Computed values

| Crystal | Symmetry | Theory | Mass per unit volume [g cm⁻³] | Decomposition energy (negative if stable) [meV atom⁻¹] | Atomization energy per atom [eV per atom] |
|---|---|---|---|---|---|
| Cu2InBS4 | I-4 | r2SCAN meta-GGA | 4.53 | 27 | 4.04 |